Compound; Case; Method; Remark; Result
complex of one nitrogen vacancy and 2 hydrogen atoms near the interface of Si3N4 on the polar surfaces of Al0.25Ga0.75N; d = 1.2 Å into a-Si3N4 from the metal-polar (0001) Al0.25Ga0.75N interface (#1); r2SCAN meta-GGA; "one site in one model; a metastable level in HSE06; the defect moves or rebonds away from this site; the same calculation in HSE06 missed its lab check"; E_t − E_v (+3/+2), Al0.25Ga0.75N 1.50 eV
Al vacancy near the SiO2/polar-Al0.25Ga0.75N interfaces; Al0.25Ga0.75N side of interface 2, the N-face (000-1) of Al0.25Ga0.75N facing SiO2, 3.9 Å in, 4 N neighbours; r2SCAN meta-GGA; "one site in one model; the defect moves or rebonds away from this site; not converged with the cell's size; the same calculation in HSE06 missed its lab check"; E_t − E_v (+3/0), Al0.25Ga0.75N 0.32 eV
N_O centre near the interface of Al2O3-capped Al0.25Ga0.75N(0001); 2.9 Å deep in a-Al2O3 on N-face Al0.25Ga0.75N (000-1), interface 2, 3 Al neighbours; HSE06 hybrid DFT; "one site in one model; this method missed its lab check"; "E_t − E_v (0/-1), Al0.25Ga0.75N 1.89 eV; distance below the Al0.25Ga0.75N CBM of the Fermi level at which charge states 0 and -1 have equal formation energy 1.82 eV; thermodynamic charge-state transition energy (0/-1) measured from the valence band top of amorphous Al2O3 2.69 eV; conduction band minimum of amorphous Al2O3 minus the (0/-1) charge transition level 2.74 eV"